[DFT-r2SCAN] AuPt7 (Fm-3m), (111) facet: surface energy = 1.56 J/m^2
[r2SCAN+rVV10] Si7C (P-43m), (211) facet: surface energy = 1.38 J/m^2